DFT results

With r2SCAN+rVV10, we obtain for Cu2PF (P-1, No. 2) a volume of 13.2 Å³ per atom.